DFT results

Bi2C3O9 [I213] by hybrid DFT (HSE06) => optical permittivity ε_opt 3.21, refractive index n 1.79, refractive index anisotropy (Δn) 0.000, reflectance in the transparent region below the gap 0.081, αel 21.2 Å³ per formula unit
HfNbO12P3 [R3c] by hybrid DFT (HSE06) => optical permittivity ε_opt 2.92, refractive index n 1.71, refractive index anisotropy (Δn) 0.029, reflectance in the transparent region below the gap 0.068, αel 23.3 Å³ per formula unit